Q: What does DFT (LDA) give for Ta5V5Cu2 (Pmmm, no. 47) (1 + 1 superlattice) (remark: doubtful: it includes the strain energy of another functional's geometry)?
A: The energy of formation is 0.15 eV per atom.

Q: What does SCAN give for V2InC (P6_3/mmc, no. 194) (remark: doubtful: it includes the strain energy of another functional's geometry)?
A: The energy of formation is -0.45 eV per atom.

Task: estimate the DFT (LDA) result for NbIn (R-3m, no. 166) (remark: doubtful: it includes the strain energy of another functional's geometry).
Answer: energy of formation 0.24 eV per atom

Task: estimate the r2SCAN+rVV10 result for Hf3Zr3CN (P3, no. 143) (1 + 1 superlattice) (remark: doubtful: it includes the strain energy of another functional's geometry).
Answer: energy of formation -0.81 eV per atom

Q: What does DFT-HSE06 give for NiC (Cmcm, no. 63)?
A: The energy of formation is 0.61 eV per atom.

Q: What does optB88-vdW give for Ti2Pd2SiGe (Pmc21) (4 + 4 superlattice) (remark: doubtful: it includes the strain energy of another functional's geometry)?
A: The energy of formation is -0.69 eV per atom.

Q: What does SG4 give for Hf2ZnN (Cmcm) (remark: doubtful: it includes the strain energy of another functional's geometry)?
A: The energy of formation is -1.10 eV per atom.

Task: estimate the DFT-PBEsol result for NbFeCo4 (F-43m).
Answer: energy of formation -0.10 eV per atom

Task: estimate the SevenNet-0 (machine-learned potential) result for Zn2In2As2SeS (Pm, no. 6) (1 + 1 superlattice).
Answer: energy of formation -0.43 eV per atom

Task: estimate the rMS-RPBEl result for Ta2Si (I4/mcm, no. 140) (remark: doubtful: it includes the strain energy of another functional's geometry).
Answer: energy of formation -0.53 eV per atom
As measured, it has a formation enthalpy of -30.7 kcal/mol (tetragonal).

Q: What does DFT-r2SCAN give for TaNb2Si2 (P4/mbm)?
A: The energy of formation is -0.69 eV per atom.

Task: estimate the r2SCAN-L result for TaNbN2 (Pmma, no. 51) (1 + 1 superlattice) (remark: doubtful: it includes the strain energy of another functional's geometry).
Answer: energy of formation -1.24 eV per atom